* single Cu adatom on Ta(110) with Al in a quarter of its top layer: r2SCAN+rVV10 (remark: the added element's arrangement is assumed) distance to the nearest Ta atom (at the easiest hop's saddle) 2.51 Å, height above the clean surface's outermost atom (at the easiest hop's saddle) 1.93 Å, Bader charge (at the easiest hop's saddle) -0.41 e, magnitude of its Hirshfeld spin moment (at the easiest hop's saddle) 0.00 μB
* adsorbed Mo monomer on clean θ-TaN(0001) (Ta-terminated): rev-vdW-DF2 distance to the nearest Ta atom (at its lowest site) 2.57 Å, height above the clean surface's outermost atom (at its lowest site) 1.90 Å, Bader charge (at its lowest site) -0.45 e, magnitude of its Hirshfeld spin moment (at its lowest site) 0.00 μB